DFT results

Nb2O6Pb (#146), +1% (0001) biaxial strain, out-of-plane dimension fixed by HSE06@PBE → theoretical lowest direct bandgap 4.557 eV
BrCs2Na2P (#99) by GGA-PBE → a-axis length 5.173 angstrom, lattice constant c 8.235 angstrom, volumetric mass density 3.185 g/cc, average distance from each atom to its closest neighbor 3.213 angstrom
HfO6SnSr2 (#87) by GGA-PBEsol (remark: doubtful) → hole conductivity effective mass (directional harmonic mean) 2.078 m_0
AlB5P6 (P-62m) by PBE+D3(BJ) (remark: doubtful) → DOS within ~0.4 eV of EF 0.062 states/eV per atom